DFT results

[LAK on r²SCAN geometries] low-density amorphous InGaZnO4 (4.75 g/cm³), Ga atom (bonded to 4 O; 3.61 Å from the defect) at an O vacancy (charge 0; the missing O was bonded to 1 In and 2 Zn; nearest metals In at 2.0 Å, Zn at 2.2 Å, Zn at 2.6 Å, Ga at 3.1 Å and Ga at 3.3 Å) (remark: such values missed their lab check; a learned potential made the glass; includes a lasting rearrangement of the glass): ⁷¹Ga quadrupolar coupling constant C_Q = 19.0 MHz